r²SCAN+rVV10 run on MFM capacitor of wurtzite-structure Al0.67Sc0.33N (0001) on Mo(110) and under W(110), with the electrodes shorted, 8 cation planes thick, ordered alloy with zigzag chains of the rarer cation, bcc Mo and bcc W strained to fit the film, abrupt single-domain model, polarized toward the top interface (remark: not checked against measurements) finished: out-of-plane polarization at the film center normalized to the bulk value = 103 %
r²SCAN+rVV10 run on shorted metal-ferroelectric-metal structure of Pca2_1 Hf0.5Zr0.5O2(001) with Ti-terminated TiN(111) as top and bottom electrodes, 8 cation planes thick, ordered alloy, rock-salt TiN strained to fit the film, abrupt single-domain model, polarization counted from cubic fluorite, with Sc in place of all the outermost cations and 1/2 O removed for each outermost cation at its top interface, polarized away from the top interface (remark: not checked against measurements; the film became distorted at an interface) finished: out-of-plane polarization at the film center normalized to the bulk value = 70 %